monoclinic Mg3SnO2(PO4)2 in #14
functional: r2SCAN+rVV10
shear modulus: 58 GPa
Young's modulus: 149 GPa

rhombohedral Sr3SnTe4 in #166
functional: HSE06 hybrid DFT
energy of formation: -1.51 eV/atom

YRh2 in Fd-3m
functional: r2SCAN meta-GGA
density: 9.28 g/cm³
energy above competing phases: -84 meV/atom
cohesive energy: 5.77 eV/atom
states at Fermi level: 0.48 per eV per atom

hexagonal CaNi5 in #191
functional: r2SCAN meta-GGA
bulk modulus: 139 GPa